Calculated properties

crystal  case  method  remark  initial-state O 1s core-level binding energy shift relative to the O average in the defect-free film [eV]  initial-state O 1s core-level binding energy shift relative to the same atom in the defect-free structure [eV]
amorphous Ga-Zn oxide (Ga:Zn = 1:1)  O atom (bonded to 1 Ga and 3 Zn; 3.30 Å from the defect) at interstitial H (charge -1; as a hydroxyl; nearest metals Zn at 2.4 Å, Ga at 2.5 Å, Ga at 2.6 Å, Zn at 2.6 Å and Ga at 2.9 Å)  r²SCAN  not checked against measurements; a learned potential made the glass; metals trap two of the electrons; without the cell's charged background, about 0.2 eV higher per unit of positive charge; with the core hole its sign may differ  0.63  0.05
amorphous InGaO_x (In/Ga = 1/5)  O atom (bonded to 3 Ga; 2.58 Å from the defect) at an O vacancy with two H 3.9 and 4.1 Å away (charge 0; as two H on metals; the missing O was bonded to 3 Ga; the metals nearest to the vacant site are Ga at 2.1 Å, Ga at 2.1 Å, Ga at 2.8 Å, Ga at 2.9 Å and Ga at 2.9 Å)  r²SCAN  not checked against measurements; a learned potential made the glass; includes a lasting rearrangement of the glass; with the core hole its sign may differ  0.04  -0.55
a-InGaZnO (In:Ga:Zn = 3:1:2)  O atom (bonded to 2 In and 2 Zn; 3.91 Å from the defect) at interstitial H (charge +1; as a hydroxyl; nearest metals Zn at 2.4 Å, In at 2.5 Å, Zn at 2.7 Å, In at 2.8 Å and Ga at 2.8 Å)  r²SCAN  not checked against measurements; a learned potential made the glass; without the cell's charged background, about 0.2 eV higher per unit of positive charge; with the core hole its sign may differ  0.48  0.08
a-InGaZnO (In:Ga:Zn = 2:3:1)  O atom (bonded to 2 In and 1 Ga; 3.77 Å from the defect) at an O vacancy holding two H (charge +2; as one H on metal and a hydroxyl; the missing O was bonded to 2 In and 2 Ga; nearest metals Ga at 1.9 Å, Ga at 2.4 Å, In at 2.5 Å, In at 3.0 Å and In at 3.4 Å)  r²SCAN  not checked against measurements; a learned potential made the glass; without the cell's charged background, about 0.2 eV higher per unit of positive charge; with the core hole its sign may differ  0.02  0.03
amorphous InGaO_x (In/Ga = 1/2)  O atom (bonded to 1 In and 2 Ga; 3.56 Å from the defect) at an O vacancy holding two H (charge +2; as one H on metal and a hydroxyl; the missing O was bonded to 2 In and 1 Ga; nearest metals Ga at 1.9 Å, In at 2.3 Å, In at 2.4 Å, In at 3.4 Å and Ga at 3.5 Å)  r²SCAN  not checked against measurements; a learned potential made the glass; includes a lasting rearrangement of the glass; without the cell's charged background, about 0.2 eV higher per unit of positive charge; with the core hole its sign may differ  -0.42  -0.35
a-InGaZnO (In:Ga:Zn = 1:4:1)  O atom (bonded to 1 In and 2 Ga; 3.56 Å from the defect) at interstitial H (charge +1; as a hydroxyl; nearest metals Ga at 2.4 Å, Zn at 2.5 Å, Ga at 3.1 Å, Ga at 3.2 Å and Ga at 3.3 Å)  r²SCAN  not checked against measurements; a learned potential made the glass; includes a lasting rearrangement of the glass; without the cell's charged background, about 0.2 eV higher per unit of positive charge; with the core hole its sign may differ  -0.01  0.12
amorphous InZnO_x (In/Zn = 2/1)  O atom (bonded to 2 In and 2 Zn; 3.90 Å from the defect) at an O vacancy holding one H (charge -1; as H on metal; the missing O was bonded to 3 In; nearest metals In at 1.9 Å, In at 2.0 Å, In at 2.7 Å, Zn at 3.0 Å and Zn at 3.1 Å)  r²SCAN  not checked against measurements; a learned potential made the glass; it may ionize in a larger cell; metals trap two of the electrons, and in HSE06 such forms are almost never as stable as charge +1; without the cell's charged background, about 0.2 eV higher per unit of positive charge; with the core hole its sign may differ  0.27  0.04
a-InGaZnO (In:Ga:Zn = 2:1:3)  O atom (of a hydroxyl; neighbours Zn at 2.06 Å (which has 4 O), In at 2.17 Å (5 O), In at 2.50 Å (6 O); H at 0.985 Å; 0.98 Å from the defect) at two interstitial H from a split H2 (charge 0; as one H on metal and a hydroxyl; the metals nearest to either H are Zn at 1.7 Å, Zn at 1.8 Å, Zn at 2.2 Å, In at 2.6 Å and In at 2.8 Å)  r²SCAN  not checked against measurements; a learned potential made the glass; with the core hole its sign may differ  1.05  1.40
a-InGaZnO (In:Ga:Zn = 3:1:1)  O atom (bonded to 2 In, 1 Ga and 1 Zn; 2.56 Å from the defect) at an O vacancy holding one H (charge +1; as H on metal; the missing O was bonded to 2 In and 1 Ga; nearest metals Ga at 1.8 Å, In at 2.1 Å, In at 2.6 Å, In at 3.2 Å and In at 3.7 Å)  r²SCAN  not checked against measurements; a learned potential made the glass; without the cell's charged background, about 0.2 eV higher per unit of positive charge; with the core hole its sign may differ  0.50  -0.01
amorphous InZnO_x (In/Zn = 1/5)  O atom (bonded to 1 In and 3 Zn; to 4 Zn without the defect; 3.75 Å from the defect) at interstitial H (charge +1; as a hydroxyl; nearest metals In at 2.5 Å, Zn at 2.5 Å, Zn at 2.6 Å, Zn at 2.8 Å and Zn at 2.8 Å)  r²SCAN  not checked against measurements; a learned potential made the glass; includes a lasting rearrangement of the glass; without the cell's charged background, about 0.2 eV higher per unit of positive charge; with the core hole its sign may differ  0.49  0.15
amorphous InGaZnO4  O atom (bonded to 2 In and 1 Ga; to 3 In and 1 Ga without the defect; 3.57 Å from the defect) at interstitial H (charge +1; as a hydroxyl; nearest metals Ga at 2.3 Å, In at 2.5 Å, Zn at 2.5 Å, In at 2.8 Å and In at 3.4 Å)  r²SCAN  not checked against measurements; a learned potential made the glass; includes a lasting rearrangement of the glass; without the cell's charged background, about 0.2 eV higher per unit of positive charge; with the core hole its sign may differ  -0.24  -0.58
amorphous InGaO_x (In/Ga = 3/1)  O atom (bonded to 2 In and 2 Ga; 3.70 Å from the defect) at an O vacancy holding one H (charge -1; as H on metal; the missing O was bonded to 4 In; nearest metals In at 1.7 Å, In at 2.3 Å, In at 2.4 Å, In at 2.7 Å and In at 3.2 Å)  r²SCAN  not checked against measurements; a learned potential made the glass; it may ionize in a larger cell; metals trap two of the electrons, and in HSE06 such forms are almost never as stable as charge +1; without the cell's charged background, about 0.2 eV higher per unit of positive charge; with the core hole its sign may differ  0.72  -0.19
a-InGaZnO (In:Ga:Zn = 1:2:1)  O atom (bonded to 1 In and 2 Ga; 3.88 Å from the defect) at interstitial H (charge -1; as H on metal; nearest metals Zn at 1.6 Å, Zn at 1.8 Å, Zn at 2.9 Å, In at 3.3 Å and Ga at 3.5 Å)  r²SCAN  not checked against measurements; a learned potential made the glass; usually not the lowest form at this charge; includes a lasting rearrangement of the glass; without the cell's charged background, about 0.2 eV higher per unit of positive charge; with the core hole its sign may differ  0.18  0.06
amorphous In-Ga-Zn oxide (In:Ga:Zn = 5:1:6)  O atom (bonded to 1 In and 3 Zn; 3.59 Å from the defect) at interstitial H (charge +1; as a hydroxyl; nearest metals In at 2.4 Å, Zn at 2.5 Å, In at 2.6 Å, In at 2.7 Å and In at 3.0 Å)  r²SCAN  not checked against measurements; a learned potential made the glass; without the cell's charged background, about 0.2 eV higher per unit of positive charge; with the core hole its sign may differ  -0.20  0.03
a-InGaZnO (In:Ga:Zn = 5:1:3)  O atom (neighbours Zn at 1.95 Å (which has 4 O), In at 2.10 Å (5 O), In at 2.20 Å (5 O), In at 2.37 Å (6 O); 1.8 Å from the defect) at an O vacancy (charge +2; the missing O was bonded to 2 In and 2 Zn; nearest metals Zn at 1.8 Å, Zn at 2.0 Å, In at 2.4 Å, In at 2.4 Å and Ga at 3.1 Å)  r²SCAN  not checked against measurements; a learned potential made the glass; includes a lasting rearrangement of the glass; without the cell's charged background, about 0.2 eV higher per unit of positive charge; with the core hole its sign may differ  0.34  0.82
amorphous GaZnO_x (Ga/Zn = 1/5)  O atom (bonded to 4 Zn; 2.62 Å from the defect) at interstitial H (charge -1; as H on metal; nearest metals Zn at 1.6 Å, Zn at 1.7 Å, Zn at 3.1 Å, Zn at 3.5 Å and Ga at 3.5 Å)  r²SCAN  not checked against measurements; a learned potential made the glass; usually not the lowest form at this charge; includes a lasting rearrangement of the glass; without the cell's charged background, about 0.2 eV higher per unit of positive charge; with the core hole its sign may differ  0.04  -0.25
amorphous Ga-Zn oxide (Ga:Zn = 5:1)  O atom (bonded to 2 Ga and 1 Zn; 2.35 Å from the defect) at interstitial H (charge -1; as H on metal; nearest metals Ga at 1.6 Å, Ga at 2.6 Å, Ga at 2.7 Å, Ga at 2.8 Å and Zn at 2.9 Å)  r²SCAN  not checked against measurements; a learned potential made the glass; usually not the lowest form at this charge; without the cell's charged background, about 0.2 eV higher per unit of positive charge; with the core hole its sign may differ  0.01  -0.16
amorphous GaZnO_x (Ga/Zn = 1/2)  O atom (bonded to 3 Ga; 3.81 Å from the defect) at interstitial H (charge -1; as a hydroxyl; nearest metals Ga at 2.5 Å, Zn at 2.6 Å, Zn at 2.7 Å, Zn at 2.8 Å and Ga at 2.8 Å)  r²SCAN  not checked against measurements; a learned potential made the glass; metals trap two of the electrons, and in HSE06 such forms are almost never as stable as charge +1; without the cell's charged background, about 0.2 eV higher per unit of positive charge; with the core hole its sign may differ  0.71  -0.21
non-crystalline Ga₂O₃  O atom (bonded to 2 Ga; 2.90 Å from the defect) at an O vacancy with one H 2.3 Å away (charge -1; as H on metal; the missing O was bonded to 3 Ga; the metals nearest to the vacant site are Ga at 1.0 Å, Ga at 1.7 Å, Ga at 3.0 Å, Ga at 3.5 Å and Ga at 3.6 Å)  r²SCAN  not checked against measurements; a learned potential made the glass; metals trap two of the electrons; includes a lasting rearrangement of the glass; without the cell's charged background, about 0.2 eV higher per unit of positive charge; with the core hole its sign may differ  -1.13  -0.38
a-InGaZnO (In:Ga:Zn = 2:1:2)  O atom (bonded to 1 In, 1 Ga and 2 Zn; 2.48 Å from the defect) at an O vacancy holding one H (charge +1; as H on metal; the missing O was bonded to 1 Ga and 3 Zn; nearest metals Zn at 2.0 Å, Zn at 2.2 Å, Ga at 2.3 Å, Zn at 2.7 Å and Zn at 3.3 Å)  r²SCAN  not checked against measurements; a learned potential made the glass; without the cell's charged background, about 0.2 eV higher per unit of positive charge; with the core hole its sign may differ  -0.04  0.45
amorphous InGaO_x (In/Ga = 2/1)  O atom (bonded to 3 In; 3.15 Å from the defect) at interstitial H (charge -1; as a hydroxyl; nearest metals In at 2.8 Å, In at 2.8 Å, In at 3.0 Å, In at 3.0 Å and In at 3.2 Å)  r²SCAN  not checked against measurements; a learned potential made the glass; metals trap two of the electrons, and in HSE06 such forms are almost never as stable as charge +1; includes a lasting rearrangement of the glass; without the cell's charged background, about 0.2 eV higher per unit of positive charge; with the core hole its sign may differ  0.30  0.11
a-InGaZnO (In:Ga:Zn = 1:1:2)  O atom (bonded to 2 Ga and 1 Zn; to 2 Ga without the defect; 3.07 Å from the defect) at an O vacancy (charge +2; the missing O was bonded to 1 In and 2 Zn; nearest metals Zn at 2.0 Å, Zn at 2.4 Å, In at 2.7 Å, Ga at 3.1 Å and Ga at 3.5 Å)  r²SCAN  not checked against measurements; a learned potential made the glass; without the cell's charged background, about 0.2 eV higher per unit of positive charge; with the core hole its sign may differ  0.12  0.56
a-InGaZnO (In:Ga:Zn = 3:2:1)  O atom (bonded to 3 In; 2.78 Å from the defect) at an O vacancy with one H 2.0 Å away (charge -1; as H on metal; the missing O was bonded to 3 In and 1 Ga; the metals nearest to the vacant site are Ga at 1.8 Å, In at 1.8 Å, In at 2.2 Å, In at 2.4 Å and Ga at 3.8 Å)  r²SCAN  not checked against measurements; a learned potential made the glass; it may ionize in a larger cell; metals trap two of the electrons, and in HSE06 such forms are almost never as stable as charge +1; without the cell's charged background, about 0.2 eV higher per unit of positive charge; with the core hole its sign may differ  -0.19  0.12
amorphous InGaO_x (In/Ga = 1/1)  O atom (bonded to 3 In and 1 Ga; 3.94 Å from the defect) at interstitial H (charge +1; as a hydroxyl; nearest metals Ga at 2.3 Å, Ga at 2.5 Å, In at 2.7 Å, In at 2.8 Å and Ga at 3.3 Å)  r²SCAN  not checked against measurements; a learned potential made the glass; includes a lasting rearrangement of the glass; without the cell's charged background, about 0.2 eV higher per unit of positive charge; with the core hole its sign may differ  0.55  0.12
non-crystalline In₂O₃  O atom (bonded to 4 In; 3.90 Å from the defect) at interstitial H (charge +1; as a hydroxyl; nearest metals In at 2.6 Å, In at 2.6 Å, In at 2.6 Å, In at 2.7 Å and In at 2.8 Å)  r²SCAN  not checked against measurements; a learned potential made the glass; without the cell's charged background, about 0.2 eV higher per unit of positive charge; with the core hole its sign may differ  0.32  0.15
amorphous InZnO_x (In/Zn = 5/1)  O atom (neighbours In at 2.07 Å (which has 5 O), In at 2.14 Å (5 O), In at 2.17 Å (6 O), In at 2.64 Å (6 O); 2.57 Å from the defect) at an O vacancy with one H 2.8 Å away (charge -1; as H on metal; the missing O was bonded to 3 In; the metals nearest to the vacant site are In at 1.5 Å, In at 1.9 Å, In at 2.3 Å, In at 2.8 Å and In at 3.4 Å)  r²SCAN  not checked against measurements; a learned potential made the glass; metals trap two of the electrons, and in HSE06 such forms are almost never as stable as charge +1; without the cell's charged background, about 0.2 eV higher per unit of positive charge; with the core hole its sign may differ  -0.26  -0.53
amorphous InZnO_x (In/Zn = 1/3)  O atom (bonded to 4 Zn; 3.58 Å from the defect) at interstitial H (charge +1; as a hydroxyl; nearest metals Zn at 2.4 Å, Zn at 2.4 Å, Zn at 2.5 Å, Zn at 2.5 Å and In at 3.0 Å)  r²SCAN  not checked against measurements; a learned potential made the glass; includes a lasting rearrangement of the glass; without the cell's charged background, about 0.2 eV higher per unit of positive charge; with the core hole its sign may differ  -0.03  0.18
a-InGaZnO (In:Ga:Zn = 4:1:1)  O atom (bonded to 3 In and 1 Ga; 3.37 Å from the defect) at an O vacancy holding two H (charge +2; as one H on metal and a hydroxyl; the missing O was bonded to 4 In; nearest metals In at 2.1 Å, In at 2.3 Å, In at 2.5 Å, In at 2.6 Å and Ga at 3.3 Å)  r²SCAN  not checked against measurements; a learned potential made the glass; without the cell's charged background, about 0.2 eV higher per unit of positive charge; with the core hole its sign may differ  0.56  0.07